Simulation summary

compound & space group & expt. & method & calculated energy gap [eV] \\
\hline
Ag2Se & Cmcm, #63 & Ag2Se (β): band gap 0.07 eV & evGW0@r2SCAN & 1.18 \\